1. Sr2AuAl7 in P4mm, neutral Sr interstitial, 40-atom cell: PBEsol density of states within about 0.4 eV of the Fermi energy 0.311 states/eV per atom
2. Cd1 Mg5 S6, (010)-oriented film, parent-cubic {110} orientation, thickness of about 11 Å, with replacement of the outermost sulfur by selenium: HSE06 theoretical minimum direct band gap 1.827 eV
3. orthorhombic ordered Hg$_{0.4}$Zn$_{0.6}$S$_{0.4}$Te$_{0.6}$ in Imm2, (0 1 0) surface, slab thickness = 6.4 Å: AM05 conduction band minimum below the vacuum level 4.0 eV
4. trigonal Al2 Cu4 Ti3 in P$\bar{3}$m1, (11$\bar{2}$0) surface, slab thickness = 6.4 Å: r2SCAN density of states within about 0.2 eV of the Fermi energy 0.556 states/eV per atom, DOS spin polarization near E$_{F}$ 1.79 %, largest atomic spin magnetic moment 0.981 Bohr magnetons
5. monoclinic Hf1 S4 Sn1 in C2/c, two-dimensional crystal, 2 layers thick: HSE06+D3 cleaving energy 0.2 J/m^2
6. Mg4AgGa5 in P4/mmm, (110) surface, 6.3 Å film: r2SCAN mean nearest-neighbour (NN) spacing 2.867 Å, film thickness (nucleus to nucleus) 4.521 Å, shortest interatomic contact 2.771 Å
7. monoclinic ordered In$_{0.4}$Ga$_{0.6}$P$_{0.4}$Sb$_{0.6}$ in Cm, substitutional Mg impurity at the In site (next to 2 P and 2 Sb), 1 in every 6 substituted: r2SCAN (remark: doubtful) substitution energy E$_{sub}$ -0.3 eV
8. tetragonal SnO, substitutional P impurity at the Sn site, 1 in every 16 substituted: mBEEF density of states within about 0.4 eV of the Fermi energy 0.080 states/eV per atom
9. trigonal Hf3 Nb1 S8 in P$\bar{3}$m1, neutral native Nb interstitial, 36-atom cell, chemical potentials of the pure elements: PET-OMAD-S (machine-learned potential) (remark: doubtful: it includes the strain energy of another functional's geometry) formation energy E$_{f}$ -1.5 eV
10. monoclinic La5 Pt2 in C2/c, (0 0 1) surface, slab thickness = 7.2 Å: r2SCAN E$_{vac}$ − E$_{F}$ 2.8 eV
11. rhombohedral Hf3 N7 Zr4 in R3, substitutional O impurity at the N site (site 2 of 3), 1 in every 14 substituted: r²SCAN+rVV10 density of states within about 0.4 eV of the Fermi energy 0.316 states/eV per atom
12. tetragonal Al5 Co4 V1 in P4/mmm, neutral vacant Co site (site 2 of 2), 40-atom cell, chemical potentials of the pure elements: HSE06 (remark: doubtful: it includes the strain energy of another functional's geometry) formation energy E$_{f}$ 1.2 eV